Computed values

Q: What does MACE-MPA-0 (machine-learned potential) give for Ba2HfBiO6 (space group P-1) (-1.6% biaxial strain in the (010) plane)?
A: The atomic volume is 16 Å3/atom.

Q: What does HSE06 give for TaCo4Si5 (space group P4/mmm)?
A: The atomic volume is 11 Å3/atom.

Task: estimate the r2SCAN+SOC result for α-UCdO4 (remark: doubtful).
Answer: effective mass of electrons 4.45 mₑ

Measurements on FePt3 (Pm-3m) find an ordered moment of 3.3 μB (Cu3Au type, for Fe, 0 K, saturation moment).
Q: What does PBEsol give for L12 FePt3 (remark: not the ground state)?
A: The electronic DOS in a window of about ±0.2 eV centered on the Fermi energy is 1.173 states/eV per atom, the Fermi-surface average of v_F is 3.060 10⁵ m/s, the spin polarization near E_F is -41.19 % and the max. atomic spin moment m_s is 3.164 Bohr magnetons.

Q: What does PET-OMat-S (machine-learned potential) give for Sc3CuPd (space group P2/m, No. 10)?
A: The ΔE_f is -0.4 eV/atom.

Q: What does r2SCAN+D3(BJ) give for C2H8N4O3 (space group P21/c) (at 2 GPa)?
A: The computed energy band gap is 5.8 eV.

Task: estimate the PBEsol result for Au6PNbS8 (space group P-4m2, No. 115).
Answer: electronic DOS in a window of about ±0.4 eV centered on the Fermi energy 0.129 states/eV per atom

Task: estimate the SevenNet-0 (machine-learned potential) result for CSi5 (space group R32, No. 155).
Answer: ΔE_f 0.2 eV/atom

Task: estimate the AM05 result for NaBe4As3 (space group P4/mmm, No. 123) (remark: without LO-TO splitting).
Answer: highest optical phonon frequency at Γ 560 cm-1

Task: estimate the LDA result for CuSnCl3 (space group Pm, No. 6).
Answer: computed lowest direct bandgap 1.908 eV

Q: What does rSCAN give for Ge7Si (space group Cm)?
A: The atomic volume is 23 Å3/atom.

Task: estimate the MACE-MPA-0 (machine-learned potential) result for Ag2HgSiSe2Te2 (space group Pm) (-3.6% uniaxial strain along [001]).
Answer: atomic volume 29 Å3/atom

Task: estimate the GAM result for Ti2TaNbCu2Al10 (space group I4/mmm).
Answer: ΔE_f -0.2 eV/atom

Q: What does PBEsol give for Rb2MgBr2Cl2 (space group I4/mmm, No. 139) (keeping the Cs2MgBr2Cl2 lattice)?
A: The effective mass of electrons is 0.37 mₑ.

Q: What does TM give for Ir2Ag3Cu2 (space group C2/m)?
A: The electronic DOS in a window of about ±0.2 eV centered on the Fermi energy is 0.934 states/eV per atom.

Q: What does rVV10 give for C3Se8 (space group P-1) (at 1 GPa)?
A: The atomic volume is 23 Å3/atom.

Q: What does EAM (force field) give for TiTaMoCo (space group F-43m) (remark: without LO-TO splitting)?
A: The highest optical phonon frequency at Γ is 246 cm-1.

Q: What does SOGGA give for MgSnS2 (space group P4/nmm) (remark: without LO-TO splitting)?
A: The highest optical phonon frequency at Γ is 400 cm-1.

Q: What does PBE0 give for Sr2Ca2SiGe (space group Imma) (+3% biaxial strain in the (001) plane)?
A: The computed energy band gap is 1.7 eV.

Task: estimate the r²SCAN result for a freestanding sheet of TiSn3Se8 (uniaxial strain of +1.5% in the sheet plane, transverse to the shortest primitive vector).
Answer: ionization potential 6.0 eV

Task: estimate the PET-OMAD-S (machine-learned potential) result for Zr3Sn3Ta2N2 (space group Fmmm, No. 69).
Answer: minimum optical phonon frequency ω_min at the Γ point (imaginary modes negative) -66.28 cm-1

Q: What does PBEsol give for La2YCu3O6 (space group C2/m, No. 12) ((001) in-plane biaxial strain of -1.5%)?
A: The distance from oxygen to the furthest atom in its first coordination sphere is 1.802 Å and the (001) out-of-plane strain is 1.948 %.

Q: What does r²SCAN give for Mn2GeSe4 (space group I-42m, No. 121) (remark: doubtful: it relaxed to a cell whose proportions differ from the given one's by over 8%)?
A: The computed energy band gap is 1.6 eV.

Task: estimate the r²SCAN result for YAlCO (space group P63mc, No. 186).
Answer: ΔE_f -1.9 eV/atom